loss of one Cl atom from adsorbed Al(C2H5)Cl2 to the Al/Sc-terminated Al3Sc(111) surface, leaving Al(C2H5)Cl* and Cl* by rev-vdW-DF2 (remark: this method puts whole depositions too far uphill) => Δ_rE for separately adsorbed species -0.18 eV
Si(111) with one H bonded to every outermost Si atom, etch step (*Si)GeH(OH)2 → *SiH + Ge(OH)2(g) (Ge(OH)2 leaving), 1.15 nm² surface cell by ωB97M-V//r2SCAN+rVV10 (remark: not checked against measurements) => reaction energy with the products still adsorbed 0.37 eV
SiCl2I* → SiClI* + Cl* on the Si/Ti-terminated C54-TiSi2(131) surface (lattice parameters a < b < c) by r2SCAN+rVV10//rev-vdW-DF2 (remark: not checked against measurements) => Δ_rE for separately adsorbed species -1.35 eV
a-Al2O3 with an OH site density of 7.2 sites/nm², reaction [C6H6N]* + Ru(tmm)(CO)3 → [C6H6N]Ru(tmm)(CO)2* + CO (Ru(tmm)(CO)3 = tricarbonyl(trimethylenemethane)ruthenium) at a full inhibitor layer of aniline (bound by aniline + OH* → C6H6N* + H2O; 4.5 per nm²), less one molecule per cell,, 1.11 nm² supercell by HSE06-D3(BJ)//r2SCAN+rVV10 (remark: not checked against measurements; one patch of a glass that a learned potential made; the slab has a lower form) => energy change of reaction from isolated reactants to adsorbed products 0.92 eV, reaction energy to the fully separated products, referenced to the separated reactants 1.07 eV
amorphous phase of Si3N4, reaction Si-N + H2S → Si-SH + H-N of one molecule with one Si-N bond, breaking one 1.82 Å bond, chosen for its low saddle-point energy, between an attacked Si with 4 N ligands and a leaving N linking 3 Si at 90° and 134° to the bond by r2SCAN+rVV10 (remark: this method missed its lab check on reaction energies; a learned potential made the glass; other bonds change too) => product-state energy with the free molecule plus empty glass as the zero of energy (negative = more stable) 1.31 eV
surface reaction SiH2OH_ads → SiH2_ads + OH_ads over Mo(111) by RPBE//rev-vdW-DF2 (remark: not checked against measurements) => Δ_rE for separately adsorbed species -0.12 eV
bare Ru(0001), reaction Hf(MeCp)2Me(OMe) → Hf(MeCp)2(OMe)* + Me* (Hf(MeCp)2Me(OMe) = methoxo(methyl)bis(methylcyclopentadienyl)hafnium) at a full inhibitor layer of trimethoxy(propyl)silane (bound by Si(nPr)(OMe)3 → SiC6H15O3* + ½ H2; 1.9 per nm²), 1.57 nm² cell by rev-vdW-DF2//r2SCAN+rVV10 (remark: not checked against measurements; a product has no bond to the surface, and might desorb) => energy change of reaction from isolated reactants to adsorbed products 0.46 eV
CH3CN* + O* → CH2CN* + OH* step on the (111) surface of Cu by r2SCAN+rVV10//rev-vdW-DF2 (remark: not checked against measurements) => Δ_rE for separately adsorbed species -0.18 eV
reaction Rh(EtCp)(chd)* → Rh(cyclo[CH2CHCHCHCHCH])(EtCp)* + H* on Rh(211), chd: 1,3-cyclohexadiene by rev-vdW-DF2 (remark: this method puts whole depositions too far uphill; a bond is so stretched that an adsorbate may be little more than its pieces) => Δ_rE for separately adsorbed species -1.68 eV
N(CH3)2* ⟶ CH3NCH2* + H* at the Ni-terminated (100) facet of δ-phase Ni2Si (lattice constants b < a < c) by rev-vdW-DF2 (remark: not checked against measurements) => Δ_rE for separately adsorbed species 0.38 eV
reaction Al(CH3)2(Cp)* → Al(CH3)(Cp)* + CH3* on Al-terminated RuAl(100) by rev-vdW-DF2 (remark: this method puts whole depositions too far uphill) => Δ_rE for separately adsorbed species 0.14 eV
otherwise bare In0.5Ga0.5P(110), reaction CH3* + H* → CH4(g) (recombinative desorption) at two bonded surface atoms (Ga-CH3 and P-H), 1.36 nm² surface cell by ωB97M-V//r2SCAN+rVV10 (remark: not checked against measurements; one random arrangement of the alloy) => E_rxn to fully separated products 0.12 eV, ΔE_r to the adsorbed product state, prior to desorption -0.09 eV, desorption energy of the gaseous product 0.21 eV
Al(N(CH3)2)(Me-amd)* → Al(Me-amd)* + N(CH3)2* on the Al/Ni-terminated NiAl(110) surface, Me-amd: N,N'-dimethylacetamidinate by optB88-vdW//rev-vdW-DF2 (remark: this method puts whole depositions too far uphill) => Δ_rE for separately adsorbed species 0.94 eV
the reaction 2 NH2* → NH3* + NH* on N/Ti-terminated TiN(100) by rev-vdW-DF2 (remark: not checked against measurements) => Δ_rE for separately adsorbed species 0.42 eV
the reaction cyclo[C(CHCH2)CHCHCHCH]* → cyclo[C(CHCH)CHCHCHCH]* + H* on Al/Co-terminated CoAl(110) by optB88-vdW//rev-vdW-DF2 (remark: not checked against measurements) => Δ_rE for separately adsorbed species -0.13 eV
the reaction HCN* → CH* + N* on Al-terminated γ-TiAl(110) by rev-vdW-DF2 (remark: not checked against measurements) => Δ_rE for separately adsorbed species -1.24 eV
formation of SiHCl2* and H* from SiH2Cl2* on the Co/Si-terminated CoSi(100) slab with Cl preadsorbed at an areal density of 8.5 nm⁻², surface cell area 1.17 nm² by optB88-vdW//rev-vdW-DF2 (remark: not checked against measurements; the surface itself rearranges; it may split as it lands; the layer rearranges into a higher form than its reference, and a lower one may exist; the products may have a lower form, or attract) => Δ_rE for separately adsorbed species 1.34 eV
the reaction Ta(CH3O)3N* → Ta(CH3O)2N* + CH3O* on N-terminated ε-TaN(10-11) by RPBE//rev-vdW-DF2 (remark: this method puts whole depositions too far uphill) => Δ_rE for separately adsorbed species -0.70 eV
strained Si0.5Ge0.5(001)-(2×1):H, lattice-matched in plane to Si (−2.0%), with the reaction site excluded from the H coverage, reaction Cl* + H* → HCl(g) (recombinative desorption) at neighbouring atoms of two dimers in one row (Si-Cl and Si-H), 2.36 nm² surface cell by RPBE//r2SCAN+rVV10 (remark: not checked against measurements; one random arrangement of the alloy) => E_rxn to fully separated products 2.80 eV, ΔE_r to the adsorbed product state, prior to desorption 2.83 eV, desorption energy of the gaseous product -0.03 eV
surface reaction WOF4_ads → WOF3_ads + F_ads on single-crystal W(110) by optB88-vdW//rev-vdW-DF2 (remark: this method puts whole depositions too far uphill) => Δ_rE for separately adsorbed species -0.76 eV
a-SiO2 with an OH site density of 4.1 sites/nm², reaction OH* + EtOH → OEt* + H2O (EtOH = ethanol), 1.45 nm² supercell by HSE06-D3(BJ)//r2SCAN+rVV10 (remark: not checked against measurements; one patch of a glass that a learned potential made; the slab has a lower form) => reaction energy to the fully separated products, referenced to the separated reactants -0.16 eV
amorphous HfO2 with 6.7 OH per nm², reaction [C6H5N]H* + HfCp(NMe2)3 → [C6H5N]Hf(C5H5)(NMe2)2* + HNMe2 (HfCp(NMe2)3 = (cyclopentadienyl)tris(dimethylamido)hafnium) at a full inhibitor layer of aniline (bound by aniline + OH* → C6H6N* + H2O; 4.2 per nm²), less one molecule per cell,, 1.19 nm² cell by r2SCAN+rVV10 (remark: not checked against measurements; one patch of a glass that a learned potential made; the separated products may be too high) => reaction energy to the fully separated products, referenced to the separated reactants 0.07 eV
the reaction CO* → C* + O* on Si-terminated IrSi(011) (axes b < a < c) by rev-vdW-DF2 (remark: not checked against measurements) => Δ_rE for separately adsorbed species 1.82 eV
splitting of CHNH* into CH* + NH* on the mixed nickel/silicon-terminated NiSi(111) surface by rev-vdW-DF2 (remark: not checked against measurements) => Δ_rE for separately adsorbed species -0.38 eV
the reaction Ir(CH2CHCH2)(CO)3* → Ir(CH2CHCH2)(CO)2* + CO* on Ir(111) by r2SCAN+rVV10//rev-vdW-DF2 (remark: this method puts whole depositions too far uphill; a bond is so stretched that an adsorbate may be little more than its pieces; a ligand is bound by another atom than usual) => Δ_rE for separately adsorbed species -0.82 eV
reaction Ru(EtCp)2* → Ru(EtCp)* + (EtCp)* on Ru/Si-terminated CsCl-type RuSi(110) by optB88-vdW//rev-vdW-DF2 (remark: this method puts whole depositions too far uphill) => Δ_rE for separately adsorbed species -0.74 eV
the reaction Al(N(CH3)2)Br2* → AlBr2* + N(CH3)2* on Al-terminated Al3Ti(110) by RPBE//rev-vdW-DF2 (remark: this method puts whole depositions too far uphill) => Δ_rE for separately adsorbed species 0.12 eV
the reaction SiH3Cl* → SiH2Cl* + H* on Si-terminated CoSi2(111) precovered with 5.4 SiCl per nm², 1.12 nm² cell by optB88-vdW//rev-vdW-DF2 (remark: not checked against measurements) => Δ_rE for separately adsorbed species -0.39 eV
the reaction SiCl2I* → SiCl2* + I* on Si-terminated hexagonal MoSi2(10-11) by optB88-vdW//rev-vdW-DF2 (remark: not checked against measurements; the surface itself rearranges) => Δ_rE for separately adsorbed species -0.79 eV
reaction Ni(acac)2* → Ni(CH3C(O)CHC(CH2)O)(acac)* + H* on Si-terminated NiSi2(111), acac: acetylacetonate by r2SCAN+rVV10//rev-vdW-DF2 (remark: this method puts whole depositions too far uphill) => Δ_rE for separately adsorbed species -0.80 eV
uncovered Ti(0001) surface, etch step ClF3(g) → Cl (on 3 Ti) + 3 F (each on 3 Ti) (ClF3 breaking its Cl-F bond), 1.19 nm² surface cell by r2SCAN+rVV10 (remark: not checked against measurements; r2SCAN+rVV10's magnetism here may be an artefact) => ΔE from the separated reactants to the product -18.39 eV
loss of one F atom from adsorbed AlCl2F to the Al/Ir-terminated IrAl(110) surface, leaving AlCl2* and F* by rev-vdW-DF2 (remark: this method puts whole depositions too far uphill) => Δ_rE for separately adsorbed species 0.75 eV